Simulation summary

[DFT-PBEsol] Nb2In (space group I4/mmm), neutral In-site vacancy (VIn), 27-atom supercell: density of states within about 0.4 eV of the Fermi level = 0.880 states/eV per atom
[LAK] tungsten diboride (WB2) (space group R-3m): density of states within about 0.4 eV of the Fermi level = 0.273 states/eV per atom
[DFT-HSE06] Nb4FeP (space group P4/mcc): density of states within about 0.4 eV of the Fermi level = 0.646 states/eV per atom
[DFT-HSE06] TiTaNb2C3 (space group R3m), neutral Ti vacancy, 28-atom cell: density of states within about 0.4 eV of the Fermi level = 0.269 states/eV per atom
[DFT-PBEsol] In5N2PAs2 (space group Cm): density of states within about 0.4 eV of the Fermi level = 0.107 states/eV per atom
[DFT-HSE06] C54-titanium disilicide, Li-on-Ti substitution (LiTi), 25% Li doping: density of states within about 0.4 eV of the Fermi level = 0.281 states/eV per atom
[DFT-r2SCAN] SrAuAl6 (space group P4/mmm): density of states within about 0.4 eV of the Fermi level = 0.223 states/eV per atom
[vdW-DF-cx] Pt2PdZn4 (space group I4/mmm), neutral Zn antisite on the Pt site (ZnPt), 28-atom supercell: density of states within about 0.4 eV of the Fermi level = 0.284 states/eV per atom